Calculated properties

LDA gives ordered Ge0.75Si0.25 (P-3m1) (ε_biax = -1% in the (11-20) plane) a strain energy E_s of 2.426 meV atom⁻¹ and a mean in-plane stress σ_∥ (positive = tensile) of -1.853 GPa.
MACE-MPA-0 (machine-learned potential) predicts that hexagonal BaTiO3 (P63/mmc) (-1% biaxial strain in the (0001) plane) has a strain energy E_s of 2.559 meV atom⁻¹ and a mean in-plane stress σ_∥ (positive = tensile) of -3.070 GPa.
MACE-MPA-0 (machine-learned potential) gives a two-dimensional crystal of BiSbS3 (biaxial in-plane strain ε = -0.8%) a strain energy E_s of 0.849 meV atom⁻¹ and a mean in-plane stress (σ_xx + σ_yy)/2 (negative in compression) of -0.617 N/m.
PET-OMat-S (machine-learned potential) predicts that ZrWN2 (P-6) (-3% biaxial strain in the (0001) plane, other dimensions held) has a strain energy E_s of 45.81 meV atom⁻¹ and a mean in-plane stress σ_∥ (positive = tensile) of -21.67 GPa.